HSE12 run on AlPd8 in I4/mmm finished: volume = 14.7 Å^3/atom
PBEsol run on Ru2CaS6 in P-31m finished: volume = 17.7 Å^3/atom